Simulation summary

We ran HSE06 on a germanium substitutional on zirconium neighboring a germanium substitutional on zirconium in baddeleyite (zirconium oxide) (charge +1, spin 1/2, about Ci symmetry, nucleus: Zr with 7 O at 2.02 to 2.72 Å, 2.72 Å from the atom with the most spin, mean of 2 alike) (remark: the isotropic part is numerically unsure by about 3 MHz; the isotropic part lacks core polarization) and found that its zirconium-91 principal hyperfine coupling (smallest in magnitude) is 0.74 MHz, its ⁹¹Zr hyperfine interaction tensor eigenvalue of second-largest magnitude is 1.29 MHz and its A(⁹¹Zr) principal value (largest in magnitude) is 1.45 MHz.